BaPdAg2 (R-3m), (11-20) surface, 9.3 Å film | HSEsol | N(E) within ~0.2 eV of EF 0.420 states/eV per atom
MgIr2Sn2 (P-3m1), (11-20) surface, 8.9 Å film | r²SCAN+SOC | N(E) within ~0.2 eV of EF 0.511 states/eV per atom
tetragonal Ca3Y(101) surface (P4/nmm, #129), 11.1 Å thick film | PBEsol | N(E) within ~0.2 eV of EF 1.435 states/eV per atom
orthorhombic IrNi5(010) surface (Amm2, #38), 3.8 Å thick film | PBEsol | N(E) within ~0.2 eV of EF 1.676 states/eV per atom | spin polarisation near the Fermi level -50.74 % | maximum site-projected spin moment 0.836 μ_B
monoclinic Zr2CoGe(100) surface (P2_1/m, #11), 10.1 Å thick film | PBEsol | N(E) within ~0.2 eV of EF 0.832 states/eV per atom
tetragonal ZrAg2(100) surface (I4/mmm, #139), 5.3 Å thick film | r²SCAN+SOC (remark: doubtful) | N(E) within ~0.2 eV of EF 0.733 states/eV per atom
orthorhombic DyMoB4(010) surface (Pbam, #55), 11.6 Å thick film | PBEsol+U+SOC | N(E) within ~0.2 eV of EF 0.273 states/eV per atom | maximum site-projected spin moment 4.920 μ_B | maximum on-site orbital magnetic moment (absolute value) 2.255 μ_B
TaW (Fd-3m), (311) surface, 5.8 Å film | r²SCAN+rVV10 | N(E) within ~0.2 eV of EF 1.093 states/eV per atom